Computed values

SCAN run on Sc2InGaO6 in R3 finished: electron band mass = 0.42 m_e
PBE+D3(BJ) run on CuGaS2 in I-42d, on the lattice of CuGaSe2 finished: calculated band gap = 0.0 eV; vs experiment: unstrained CuGaS2 (chalcopyrite, I-42d): band gap = 2.5 eV (298 K)
PBEsol run on GaAlNP in Cm, no. 8, -3% biaxial strain in the (010) plane finished: cell volume per atom = 14 Å³/atom
revPBE run on Pd4GeSi in P-6m2, at 3 GPa finished: DOS within ~0.2 eV of EF = 0.496 states/eV per atom
LDA run on Ge₂Sc₂Te₅ in P-3m1, no. 164 finished: lowest q = 0 optical phonon frequency ν_opt (minus sign if imaginary) = 38.67 1/cm
PBEsol run on Pt4GePb in P-6m2 finished: DOS within ~0.2 eV of EF = 0.585 states/eV per atom
MACE-MPA-0 (machine-learned potential) run on VFe₂Co in P4/mmm, no. 123, +1.5% uniaxial strain along [100] finished: cell volume per atom = 12 Å³/atom
PBE run on ZrNbN₂ in R-3m, no. 166 finished: D_calc = 7.716 g/cm³, mean nearest-neighbour (NN) spacing = 2.246 Å
PET-OMat-S (machine-learned potential) run on MoReS₄ in P-6m2, no. 187 (remark: doubtful: it includes the strain energy of another functional's geometry) finished: formation energy from the elements = -0.6 eV atom⁻¹
r2SCAN run on In₃Al₂N₅ in Imm2, no. 44 finished: calculated band gap = 1.1 eV; vs experiment: Al0.40In0.60N (alloy, P63mc): optical gap = 2.3 eV (film, 298 K, apparent gap, high residual carrier concentration, optical transmittance)
PBE run on In₂GaAs₃ in P3m1, no. 156 finished: formation energy from the elements = -0.2 eV atom⁻¹
LDA run on anti-K2NiF4-type Ba₄As₂O, +2.4% biaxial strain in the (100) plane finished: electron band mass = 0.22 m_e